* WZrNb (Imma, orthorhombic): vdW-DF2 calculated band gap 0.00 eV
* InRbO₂ (R3m, rhombohedral): PET-OMAD-S+D3(BJ) (machine-learned potential) (remark: without LO-TO splitting) highest zone-center phonon frequency 474 cm⁻¹
* CdFrCl₃ (P6₃/mmc, hexagonal): r2SCAN mean electron effective mass 0.40 electron masses
* PdIrTi₆ (I4/mmm, tetragonal): HSE06 volume 15.9 Å³ per atom
* InAgSiS₄ (I-4, tetragonal): HSE06 calculated smallest direct gap 3.125 eV
* NiMnSi₄ (P4/mmm, tetragonal): PBEsol elastic constant C33 376.4 GPa, elastic constant C44 103.4 GPa, Poisson's ratio (Hill average) 0.281, longitudinal speed of sound in a polycrystal 7.692 km/s, transverse speed of sound in a polycrystal 4.245 km/s, elastic Debye temperature 603.4 K
* ordered Cs₀.₂₅K₀.₂₅Li₀.₅Cl (Cmmm, orthorhombic): HSE06 (remark: doubtful: the cell and its end members may not have kept one structure) energy of mixing from CsK3Cl4 and CsLi3Cl4 in the Cmmm structure 113.7 meV/atom
* Ga₂Y₂Se (R-3m, rhombohedral): TM density of states within about 0.2 eV of the Fermi level 0.240 states/eV per atom